Calculated properties

Q: What does GAM give for Zr3ZnP in Cmcm (remark: doubtful: it relaxed to a cell whose proportions differ from the given one's by over 8%)?
A: The mean atomic volume is 20 Å³ per atom.

Task: estimate the r2SCAN meta-GGA result for a (100) slab of ZnCu2Au in I-4m2, No. 119 (9.4 Å thick layer).
Answer: surface energy γ 1.4 J/m²

Task: estimate the PBEsol+DMFT result for a (110) slab of GaNiRhMn in F-43m, No. 216 (6.2 Å thick layer).
Answer: maximum dynamically screened moment of a d shell in the paramagnetic state 4.003 μB and largest instantaneous d-shell magnetic moment 4.089 μB

Task: estimate the PET-OMAD-S (machine-learned potential) result for a neutral Pd vacancy (next to 5 Pd, 8 Sc and 1 Zn) in Sc4Pd3Zn in P4/mmm (32-atom cell, from the pure elements).
Answer: E_f 2.4 eV

Q: What does DFT (PBEsol) give for CoIr4 in I4/m, No. 87?
A: The magnetic moment is 0.3 μB/atom.

Q: What does DFT-LDA give for Sn2NbTaS4Se4 in P-1, No. 2 (remark: doubtful: it includes the strain energy of another functional's geometry)?
A: The ΔE_mix vs. C2/m NbSnS2Se2 and C2/m TaSnS2Se2 is -0.675 meV per atom.

Q: What does DFT (PBEsol) give for a Si substitutional on P (Si_P) in Al8PAs7 in R3, No. 146 (1 out of 4) (remark: doubtful: the k-mesh, or the interpolation on it, may be too coarse)?
A: The net spin magnetization integrated over the cell is 0.249 μB and the largest single-site spin moment (m_max) is 0.038 μB.

Q: What does DFT-LDA give for a thin (001)-oriented layer of BiMnSe2Br (film thickness ~13 Å) (remark: not the ground state)?
A: The magnetic moment is 1.0 μB/atom.

Q: What does MACE-MPA-0 (machine-learned potential) give for a Ni substitutional on Ir (Ni_Ir) in Al4IrEuSi2 in P4/mmm, No. 123 (1 out of 4)?
A: The ΔE_sub is 1.1 eV.

Q: What does HSE12s give for a Si substitutional on Ge (Si_Ge) in Y5Ge3 in P63/mcm, No. 193 (1 out of 12)?
A: The density of states N(E) averaged over approximately E_F ± 0.4 eV is 0.453 states/eV per atom.

Q: What does HSEsol give for a Te substitutional on P (Te_P) in NaCl-type InP (1 out of 27) (remark: doubtful)?
A: The density of states N(E) averaged over approximately E_F ± 0.4 eV is 0.334 states/eV per atom.

Task: estimate the OFR2 result for a (101) slab of Ga2MgTe4 in I-42m, No. 121 (16.1 Å thick layer).
Answer: ionization potential (IP) 5.4 eV

Task: estimate the r2SCAN+rVV10 result for a (001) slab of V in Im-3m, No. 229 (7.4 Å thick layer) (remark: doubtful: it includes the strain energy of another functional's geometry).
Answer: surface energy γ 2.8 J/m²
As measured, V (bcc, Im-3m) has a mean surface energy of 2.5 J/m².

Task: estimate the TM result for a (10-10) slab of AlAuNiHf in P-3m1, No. 164 (3.7 Å thick layer) (remark: doubtful: it includes the strain energy of another functional's geometry).
Answer: surface energy γ 2.5 J/m²

Task: estimate the DFT (PBEsol) result for a neutral vacancy on the F sublattice (V_F) in a sheet of ZrF4 (40-atom supercell).
Answer: net spin magnetization integrated over the cell 1 μB and largest single-site spin moment (m_max) 0.103 μB

Task: estimate the PET-MAD-S 1.6 (machine-learned potential) result for a (0001) slab of Mo3BaTe3 in P63/m, No. 176 (9.1 Å thick layer).
Answer: surface energy γ 0.8 J/m²